DFT results

Calculations on the gas-phase dissociative ionization e⁻ + HSCH2CH2SH → HSCH2CH2S⁺ (rearranged) + H + 2 e⁻ (parent molecule: 1,2-ethanedithiol) with ωB97M-V//ωB97X-D3(BJ) (remark: not checked against measurements) yield an Eth (thermochemical, 0 K) of 10.33 eV.

With HSE06//r²SCAN+rVV10, we obtain for the reaction 1/2 H2(g) → H(surface) on initially bare bixbyite In2O3(111), after adsorbing 2.3 H per nm² (1.78 nm² cell) (remark: not checked against measurements; electrons probably enter the slab's conduction band, so it's sensitive to the cell and method; its electronic state is in doubt) a mean differential reaction energy over the range from zero to this coverage of -0.54 eV.

Calculations on Rh(C2H4)(CO)2* dissociation into Rh(CO)2* and C2H4* on Rh(111) with harmonic transition-state theory on r²SCAN+rVV10//rev-vdW-DF2 (remark: the same calculation in rev-vdW-DF2 missed its lab check on barriers; DFT didn't follow the whole path; the slab's lower magnetic state isn't used) yield a log10 of the forward rate constant in s⁻¹ at 200 °C of 6.0, a log10 of the forward rate constant in s⁻¹ at 300 °C of 7.2, a log10 of the forward rate constant in s⁻¹ at 400 °C of 8.0 and a log10 of the reverse reaction rate per site in s⁻¹ at unit coverages and 300 °C of 7.7.

With ωB97M-V//r²SCAN+rVV10, we obtain for the etch step (*Si)Si(OH)3 + H2O(g) → *SiH + Si(OH)4(g) (H2O breaking the last Si-Si back bond; once the site has reacted with 2 H2O) on mono-H-terminated Si(100)-(2×1) (one H bonded to each dimer atom) (A = 1.18 nm² per surface cell) (remark: r2SCAN+rVV10 missed its lab check on barriers; a higher saddle may lie on the way) an activation barrier relative to the adsorbed state of 1.51 eV, an energy of the transition state relative to the isolated reactants of 1.07 eV and an Ea,rev (from the adsorbed products) of 2.58 eV.

With GGA-PBEsol, we obtain for F in an interstitial position (F_i) in WSi2 (space group I4/mmm, no. 139) (remark: not checked against measurements) a defect formation energy relative to the lowest-energy F site at the W-rich limit where a native defect becomes spontaneous of 3.94 eV, a defect formation energy relative to the lowest-energy F site at the Si-rich limit where a native defect becomes spontaneous of 4.52 eV and a defect formation energy relative to the lowest-energy F site, with chemical potentials halfway between their extremes of 2.63 eV.

With r²SCAN, we obtain for O-vacancy defect in a-In-Ga-Zn-O of metal composition In:Ga:Zn = 1:1:2 (atomic) (162-atom supercell, sample 2) (remark: a learned potential made the glass; not checked against measurements) a percolation threshold energy for long-range hopping above the most stable site, charge state +2 of 1.35 eV.

With CCSD(T)//ωB97X-D3(BJ), we obtain for gaseous SiFClI (name: chlorofluoroiodosilyl radical) an adiabatic ionization potential of 7.78 eV.

Calculations on the Ge–H cleavage reaction of Ge(OH)3-H with OH⁻ in water (with 3 extra explicit water molecules and 1 M etchant, via an associative route other than the lowest route identified) with PBE0-D3(BJ)/SMD//B3LYP-D4 (remark: this method missed its lab check; ωB97M-V's barriers for Ge and SiGe are far above those from measured etch rates) yield a ΔG‡ at 25 °C (maximum rise in G from the reactants or any prior minimum) of 102.2 kJ/mol.

Calculations on the reaction Mo(CO)6 → MoC6O6(NH2)* (in which the surface's Si-N bond parts, with what it took from the surface in brackets) at a full inhibitor layer of CF3COOH (bound by CF3COOH + NH2* → C2O2F3* + NH3; 3.4 per nm²), less one molecule per cell, on amorphous Si3N4 with surface densities of 4.3 NH2 and 4.3 NH per nm² (A = 1.16 nm², P = 10 Pa) with transition-state theory on HSE06-D3(BJ)//r²SCAN+rVV10 (remark: not checked against measurements; its edge-sharing tetrahedra may be unusually reactive; one patch of a glass that a learned potential made; the slab has a lower form; with estimated vibrations) yield a common logarithm of the forward reaction rate coefficient (per second, from the adsorbed state) at 250 °C of -9.7.

Calculations on CHNH(ads) → CNH(ads) + H(ads) on Al-terminated Al3Ti(110) with harmonic transition-state theory on r²SCAN+rVV10//rev-vdW-DF2 (remark: the same calculation in rev-vdW-DF2 missed its lab check on barriers) yield a log10 of the forward rate constant in s⁻¹ at 200 °C of 4.0, a log10 of the forward rate constant in s⁻¹ at 300 °C of 5.7, a log10 of the forward rate constant in s⁻¹ at 400 °C of 6.9 and a log10 of the reverse reaction rate per site in s⁻¹ at unit coverages and 300 °C of 9.1.

Calculations on 4-atom Au nucleus on a Co(0001) substrate (most stable three-dimensional or standing geometry) with RPBE yield a min. d(Au–Au), intracluster of 2.75 angstrom, a minimum distance to surface Co atoms of 2.54 angstrom, a net Bader charge of the cluster of -0.92 e, a cluster net spin magnetic moment from Hirshfeld analysis of 0.2 μB and an E_adh, frozen free-cluster reference (positive = bound) of 5.97 eV.

Calculations on fcc Cu symmetric tilt Σ5 (210)/[001] GB with Pb solute (replacing copper 1.1 Å from the grain-boundary plane, one solute atom for every 0.86 nm²) with r²SCAN (remark: this method missed its lab check) yield an impurity segregation energy with respect to the substitutional position in bulk Cu (negative = attractive) of -0.61 eV.